formula; space group; method; distance between the nearest copper and sulfur atoms [Å]; distance between the nearest hafnium and sulfur atoms [Å]; distance between the nearest barium and sulfur atoms [Å]
BaCu2HfS4; I222; r2SCAN; 2.18; 2.40; 3.29